Simulation summary

When the reaction O-H* + Ru(tmm)(CO)3 → O-Ru(CO)3(tmm·H)* (Ru(tmm)(CO)3 = tricarbonyl(trimethylenemethane)ruthenium) at a full inhibitor layer of butylphosphonic acid (bound by BuPO3H2 + OH* → PC4H10O3* + H2O; 3.4 per nm²) on a-SiO2 with a surface OH coverage of 4.1 per nm² (A = 1.45 nm², P = 10 Pa) is calculated with transition-state theory on ωB97M-V//r²SCAN+rVV10 (remark: not checked against measurements; a structure isn't fully relaxed; from a constrained structure, not a true saddle; one patch of a glass that a learned potential made; the slab has a lower form; with estimated vibrations), the log10(k/s⁻¹) from the adsorbed state at 250 °C is -19.6.